Calculations on the band of the symmetric Mo-N stretch of N bonded to two C and two Mo (mixed with the motion of the slab's own bonds; one mode per cell) at the reacting site before the step NMe2* + H* → HNMe2 (earlier: HNMe2 dissociates at a bond to H) on bare Mo(110) surface (cell covering 1.1 square nanometres) with rev-vdW-DF2 yield a mean bond length ⟨r⟩ of the stretching bonds of 2.200 Å.

Calculations on v_W in 2H-tungsten diselenide (μ_tot(q = 0) = 2 μB, μ_tot(q = -1) = 3 μB, q = 0 in a metastable atomic configuration) with r2SCAN (remark: the spin is unsure) yield a ΔQ (0/-1) of 3.23 amu^½ Å and a max. atomic displacement, 0/-1 of 0.11 Å.

With r2SCAN, we obtain for Cu (fcc) sigma-9 (114)[1-10] symmetric tilt boundary containing Mg (Cu substitutional site, 0.6 Å off the boundary plane, 1 solute/1.08 nm²) (remark: this method missed its lab check) a ΔE_seg (bulk Cu substitutional reference, negative = exothermic segregation) of 0.03 eV.

With r2SCAN ΔSCF on r2SCAN+rVV10 geometries, we obtain for a surface Ti atom (bonded to 8 Si, and to N of the adsorbate; 0.1 Å above the adsorbate-free surface's top heavy atom) beside intact adsorbed W(NtBu)2(NMe2)2 on clean C54-TiSi2(001) slab (adsorbed at an areal density of 0.64/nm²) (remark: its lab check passed, but had no case like this; the thin slab distorts; the surface is metastable, as it has a lower form; partly dissociated, with a bond stretched by over 18%; its calibration, in a metal, may not carry over; a bond of the surface opens) a Ti 2p3/2 binding energy (referenced to the Fermi level, calibrated to one measured line) of 454.09 eV.

Calculations on the (F_O–F_O) defect complex in alpha-aluminium oxide (-1 charge state, S = 1/2, symmetry close to C1) with r2SCAN on HSE06 geometries (remark: this charge is never the stable one) yield a total net spin on aluminum atoms of 0.66 electrons, a total net spin on fluorine atoms of 0.05 electrons and a total net spin on oxygen atoms of 0.29 electrons.

Calculations on the aqueous conversion of [Zr(C8H4O4)(OH)2(H2O)3] (capped octahedral, singlet, ligand bound by 2 carboxyl O) to [Zr(C8H5O4)(OH)3(H2O)2] (octahedral, singlet, ligand bound by 1 carboxyl O, protonated at carboxyl O) (balanced by liquid water; ligand, in any protonation state: phthalate) with ωB97M-V/SMD//B3LYP-D4 with no outer waters (remark: not checked against measurements) yield a ΔG⦵ at 25 °C of 8.5 kJ/mol.

Calculations on the (v_O–Al_La) defect complex in hexagonal lanthanum(III) oxide (P-3m1) (q = -1, S = 1/2, 4-fold coordinated O site with a mean La–O distance of 2.39 Å, approximate Cs symmetry) with HSE06 yield a total net spin on aluminum atoms of 0.00 electrons, a total net spin on lanthanum atoms of 0.61 electrons and a total net spin on oxygen atoms of 0.39 electrons.

With r2SCAN-D4//ωB97X-D3(BJ), we obtain for gaseous MoCl3(NCMe)2 (name: bis(acetonitrile)trichloromolybdenum) (remark: not checked against measurements; a ground state's spin is unsure; the ion may have a lower form) an adiabatic electron affinity EA_ad (anion fragments into a weakly bound complex) of 1.60 eV.

With r2SCAN molecular dynamics, we obtain for the recoil ejection of HfCl from the surface of amorphous HfO2 with 6.7 OH per nm², then modified (added HCl: 0.8 per nm²) (kick along the outward normal to the group HfCl as a whole, which has 6 Hf-O bonds to the surface and whose Hf lies 3.26 Å below the highest atom, 1.19 nm² cell at 0 K, one trajectory after a recoil of 20.41 eV) (remark: may be off, as the trajectory didn't conserve energy well; a learned potential made the glass) a potential energy gained by the system at time 125.8 fs of 12.11 eV, a potential energy gained by the system at time 154.3 fs of 11.88 eV, a potential energy gained by the system at time 182.8 fs of 12.73 eV, a potential energy gained by the system at time 212.8 fs of 13.66 eV, a potential energy gained by the system at time 245.8 fs of 14.41 eV and a potential energy gained by the system at time 283.3 fs of 15.36 eV.

With HSE06 + one-dimensional multiphonon theory, we obtain for the (v_Ga–Ca_Ga) defect complex in beta-gallia (C2/m) (on a 4-coordinated Ga (⟨Ga–O⟩ = 1.84 Å) and a 6-coordinated Ga (⟨Ga–O⟩ = 2.00 Å), M = 2 μB (q = +2) and 1 μB (q = +1), metastable structure at q = +2, +1) (remark: one charge is never the lowest (negative U); the same atoms are lower as another defect; may be a broken-symmetry spin state; the carrier changes its orbital on the way; the host also self-traps holes; from an extrapolated curve; the repulsion is overstated; such values missed their lab check badly, and real capture can be far faster) a σ_p (direct multiphonon, 300 K, q = +1) of 7.5e-23 cm², a σ_p (direct multiphonon, 450 K, q = +1) of 2.2e-21 cm², a direct multiphonon rate coefficient for hole capture at room temperature into the defect with initial charge q = +1 of 4.5e-16 cm³/s and an apparent activation energy E_σ for hole capture at charge +1, from the cross-section near 300 K of 0.24 eV.

With HSE06 ΔSCF on r2SCAN+rVV10 geometries, we obtain for a C atom (in a molecule with no bond to the surface; bonded to 3 H and O; one of 2 alike) of intact adsorbed SiMe2(OMe)2 on OH-terminated α-cristobalite SiO2(101) bearing 4.9 single Si–OH groups per square nanometer (adsorbed at an areal density of 0.61/nm²) (remark: its lab check passed, but had no case like this) a C 1s core-level binding energy (CLBE, from the surface's pre-adsorption vacuum level, aligned to one measured peak) of 292.12 eV.

Calculations on lithium diffusion via vacancies in cubic platinum dialuminide (PtAl2) (Fm-3m) (substitutional on the Al site, paired with an Al vacancy, chemical potentials limited by the elemental phases or spontaneous vacancy formation, competing compounds neglected) with optB86b-vdW on r2SCAN geometries (remark: the same calculation in r2SCAN missed its lab check; diffusion in real samples may be far faster) yield an activation energy for diffusion including vacancy formation in the platinum-rich limit of 1.90 eV and an activation energy for diffusion including vacancy formation in the aluminum-rich limit of 3.23 eV.

Calculations on a near-interface Si dangling bond backed by three Si, HfO2 on Si(001) (0.6 Å into the Si from interface 1, the upper (001) face of Si against HfO2, total charge 0, reaction: Si-H + H2O → Si-OH + H2) with r2SCAN (remark: one path at one site in one model; only H's modes are counted; not checked against measurements) yield a ZPE correction to the forward barrier (H) of -0.142 eV, a zero-point vibrational energy (ZPVE) correction to the forward barrier height, deuterium case of -0.100 eV, a zero-point correction to the reverse barrier with hydrogen of -0.020 eV, a zero-point contribution to the barrier of the back reaction with deuterium of -0.014 eV, a zero-point energy correction to the reaction energy, with hydrogen of -0.122 eV and a difference in zero-point energy between products and reactants, with deuterium of -0.086 eV.

With r2SCAN+rVV10, we obtain for the etch step (*Si)2(*SiH)SiH + F2(g) → (*Si)2SiHF + *SiHF (F2 breaking the Si-Si dimer bond; biaxially strained by +2%) on H-terminated Si(100)-(2×1) (one H per dimer atom) (computational cell spanning 1.23 nm² in the surface plane) a zero-point energy difference, product minus isolated reactants of 0.09 eV.

With r2SCAN+rVV10, we obtain for SiMe4 adsorbed on bare GaAs(110) (coverage 0.74 per nm², intact) a Q_Bader(adsorbate), net of -0.02 e and an adsorption-induced vacuum level shift of -0.29 eV.

Calculations on the equilibrium [CeF3(H2O)4](aq) + F⁻(aq) ⇌ [CeF4(H2O)3]⁻(aq) + H2O with ωB97M-V/SMD//B3LYP-D4 with no outer waters (remark: this method missed its lab check; the method's mean absolute error on like measurements is 9.3 log units) yield a log10 of the association constant at 25 °C of 9.9 and a standard Gibbs free energy change for the reaction at 25 °C of -56.7 kJ/mol.

With r2SCAN+rVV10, we obtain for atomic N adsorbed on GaN(0001), with three Cl for every four top Ga atoms (areal density of adsorbates: 0.95 nm⁻²) (remark: the slab has an unscreened polarization field; at best metastable, as a reacted form is lower in r2SCAN+rVV10; a bond of the surface opens) an E_def(surface) of 3.21 eV, an interaction energy of adsorbate and substrate frozen in their adsorbed geometries of -4.92 eV, a nonlocal correlation contribution to the adsorption energy (dispersion) of -0.11 eV, a ΔZPVE upon adsorption of 0.12 eV and a harmonic wavenumber of the highest-frequency adsorbate mode of 1185 cm⁻¹.

Calculations on a 3-atom Pd cluster on bare CoSi2(111), ending in a Si-Co-Si trilayer (lowest form found, unreacted with the surface) with r2SCAN+rVV10 (remark: this method missed its lab check) yield an energy gain per atom on clustering of isolated adatoms (positive if clustering is favourable) of -0.64 eV and an average binding energy per atom of the supported cluster, free-atom reference (positive = bound) of 4.78 eV.

Calculations on an O atom (bonded to 2 In and 1 Zn; 3.04 Å from the defect) at an O vacancy holding two H (charge +2; as one H on metal and a hydroxyl; the missing O was bonded to 2 In and 2 Zn; nearest metals Zn at 2.2 Å, In at 2.2 Å, Zn at 2.3 Å, In at 2.6 Å and In at 2.9 Å) in amorphous indium zinc oxide with an atomic In:Zn ratio of 2:1 with LAK on r2SCAN geometries (remark: such values missed their lab check; a learned potential made the glass; includes a lasting rearrangement of the glass) yield a ¹⁷O quadrupolar coupling constant C_Q of 4.95 MHz.

Calculations on an In atom (bonded to 4 O; to 5 O without the defect; 2.03 Å from the defect) at an O vacancy with one H 3.7 Å away (charge -1; as H on metal; the missing O was bonded to 1 In, 1 Ga and 2 Zn; the metals nearest to the vacant site are Zn at 1.6 Å, In at 2.0 Å, In at 2.2 Å, Zn at 2.3 Å and Ga at 3.0 Å) in amorphous mixed oxide of indium, gallium and zinc in the atomic proportions 4:2:3 with HSE06 on r2SCAN geometries (remark: such values missed their lab check, which had only other elements; a learned potential made the glass; it may ionize in a larger cell; metals trap two of the electrons, and in HSE06 such forms are almost never as stable as charge +1) yield a QCC C_Q for In-115 of -81 MHz.

With r2SCAN, we obtain for β-Ga2O3 (C2/m) with Ti on 1.67% of the Ga sites (6.3×10²⁰ cm⁻³) (periodic array of neutral dopants, site beside 6 O, at the undoped r2SCAN lattice, no spin-orbit coupling) (remark: the same calculation in HSE06 missed its lab check; dopant states pin the Fermi level, so the carrier count is an estimate) an optical effective mass along a of the undoped host in the rigid-band approximation at the same electron concentration of 0.309 m_0, an electron optical effective mass along b from the rigid bands of the pristine host at equal carrier density of 0.309 m_0 and a m_opt along c* of the pristine host under rigid-band electron doping to the same carrier concentration of 0.297 m_0.

Calculations on SiGe (space group F-43m) doped with 7.3×10²⁰ cm⁻³ O occupying 3.12% of the Si sublattice (ordered alloy, periodic array of neutral dopants, at the undoped r2SCAN lattice, lowest competing form, site symmetry mm2) with r2SCAN (remark: not checked against measurements) yield an energy above the ground-state defect configuration with 3m site symmetry of 0.04 eV, a mean nearest-neighbour distance of oxygen of 2.336 Å, a shortest O nearest-neighbor distance of 1.911 Å, a largest distance from O to a nearest neighbor of 2.761 Å and an O displacement from the substitutional site of 0.64 Å.

Calculations on interstitial C near the interface of SiO2 on the polar faces of 4H-SiC (model 3) (1.5 Å into the 4H-SiC from interface 1, the Si face, (0001), of 4H-SiC against SiO2, bonded to 2 C + 1 Si at charge +2, bonded to 1 C + 3 Si at charge -2, Fermi level at the VBM of 4H-SiC, against graphite) with r2SCAN (remark: one site in one model; not checked against measurements) yield a formation energy for a defect charge of +2 of 3.55 eV and a formation energy for a defect charge of 0 of 4.37 eV.

Calculations on a lattice Te atom given an initial recoil energy in antimony tritelluride (Sb2Te3) (tetradymite structure, primary knock-on with 3 Sb bonds, 140 atoms at 0 K, r2SCAN+rVV10 cell, initial momentum along [0.68 -1 0.32 0.05], 28° from the nearest bonded neighbour, 1.2 Å impact parameter on the Te atom 4.1 Å ahead, recoil energy 18.8 eV, single run) with r2SCAN molecular dynamics yield a primary knock-on atom (PKA) kinetic energy E_k at a simulation time of 7.22 fs of 18.45 eV, a primary knock-on atom (PKA) kinetic energy E_k at a simulation time of 11.5 fs of 17.73 eV, a primary knock-on atom (PKA) kinetic energy E_k at a simulation time of 15.88 fs of 16.37 eV, a primary knock-on atom (PKA) kinetic energy E_k at a simulation time of 22.91 fs of 12.74 eV, a primary knock-on atom (PKA) kinetic energy E_k at a simulation time of 37.41 fs of 7.68 eV and a primary knock-on atom (PKA) kinetic energy E_k at a simulation time of 54.47 fs of 5.35 eV.

With r2SCAN on HSE06 geometries, we obtain for the (B_Si–B_C) defect complex in zinc blende silicon carbide (3C polytype, charge -1, spin 1/2, about C3v symmetry, nucleus: C with 1 B at 1.70 Å and 3 Si at 1.89 to 1.90 Å, 2.93 Å from the atom with the most spin, mean of 3 alike) (remark: in a test radical the isotropic part was over 25% off the all-electron value) an A_iso(¹³C) of 18.9 MHz and a b(¹³C) (where A∥ = a + 2b) of 4.91 MHz.

With PBEsol ΔSCF on r2SCAN+rVV10 geometries, we obtain for an O atom (bonded to C, and to Al of the surface) of intact adsorbed acetylacetone (enol) on AlN(0001), with three F for every four top Al atoms (coverage 1.00 per nm²) (remark: its lab check passed, but had no case like this; the slab has an unscreened polarization field; the slab's own field lowers the top's lines by roughly 0.55 eV against the substrate's; a bond of the surface opens) an O 1s core-level binding energy (CLBE, from the surface's pre-adsorption vacuum level, aligned to one measured peak) of 538.62 eV.

Calculations on the aqueous oxidation of the Si-Si bond of Si(SiH3)2F-SiH3 (a cluster model of silicon) by peracetic acid with HF (3 further explicit waters, etchant at 1 mol/L, its parts already together, multistep oxidation) with PBE0-D3(BJ)/SMD//B3LYP-D4 (remark: this method missed its lab check) yield a Gibbs energy change ΔG for forming the prereaction complex from the separated reactants at 25 °C of 23.1 kJ/mol, a ΔG_IM relative to the sum of the isolated reactants (adduct intermediate, T = 25 °C) of 44.0 kJ/mol, a ΔG(TS2) vs. separated reactants (Si–O forming, Si–Si and O–O breaking, 3 H transfers, 25 °C) of 70.0 kJ/mol and a relative Gibbs energy of the post-reaction complex (25 °C, separated reactants as zero) of -475.6 kJ/mol.

Calculations on a surface Al atom (bonded to 9 Al, and to Si of the adsorbate; 0.1 Å above the adsorbate-free surface's top heavy atom; one of 2 alike) beside the adsorbed product of the step SiH3* → SiH2* + H* (earlier: SiH4 dissociates at its bond to H) on pristine Al(111) (adsorbed at an areal density of 0.91/nm²) with r2SCAN+rVV10 (remark: the product may have lower forms) yield a minimum bond distance r_min(Al–Al) of 2.72 Å, a largest bonded Al–Al distance of 2.99 Å and an interatomic distance of the Al-Si bond (substrate to adsorbate) of 2.46 Å.

Calculations on Pt_i in normal spinel magnesium aluminum oxide (atoms exchanged with reservoirs of the pure elements) with rev-vdW-DF2 with HSE06 band edges (remark: a lower state may be missing; not checked against measurements) yield a formation energy ΔE_f with the Fermi level at the center of the bandgap of 8.32 eV and a stable charge state q at midgap E_F of 0.00 e.

Calculations on gold diffusion via vacancies in cubic tungsten (W) (Pm-3n) (occupying the W lattice site, associated with a missing W atom) with PBEsol on r2SCAN geometries (remark: not checked against measurements) yield an activation energy for migration in three dimensions of 3.40 eV, a peak energy of the highest impurity–vacancy exchange step, measured from the most strongly bound impurity–vacancy pair of 2.26 eV and an impurity–vacancy binding energy (positive if attractive) of 0.49 eV.

With r2SCAN, we obtain for an O atom (bonded to 4 In; 3.41 Å from the defect) at an O vacancy (charge +2; the missing O was bonded to 4 In; nearest metals In at 2.2 Å, In at 2.4 Å, In at 2.5 Å, In at 2.5 Å and In at 3.0 Å) in amorphous mixed oxide of indium, gallium and zinc in the atomic proportions 3:2:1 (remark: such values missed their lab check; a learned potential made the glass; the sign means little, as η is near 1) a ¹⁷O quadrupolar coupling constant C_Q of -1.87 MHz and an asymmetry parameter η of the electric field gradient tensor of 0.97.

Calculations on Al-doped ferroelectric ZrO2 (Pca21, 12.5% cation substitution, 3.12% of O sites vacant for charge compensation) with dopants filling adjacent (001) cation planes one after another (stress-free Zr28Al4O62 supercell, uniform polarization switching through the Pbcm phase, oxygen passing through the cation planes) with HSE06 on r2SCAN+rVV10 geometries (remark: the polar phase is strongly distorted) yield a theoretical E_gap (at the transition state) of 5.12 eV.